| crystal | system | functional | remark | mean length of the S-Ru bonds to the surface [Å] | mean Bader charge of a molecule's largest adsorbed fragment [e] | change in the cell's dipole moment from the uninhibited surface (positive if its positive end points outward) [e Å] |
|---|---|---|---|---|---|---|
| Ru(0001) (clean surface) | full inhibitor layer of diethyl sulfide (bound by Et2S → C2H5S* + C2H5*), A = 1.57 nm², θ = 2.5 molecules nm⁻² | r2SCAN+rVV10 | this form may be reached only by further steps | 2.31 | -0.36 | 1.85 |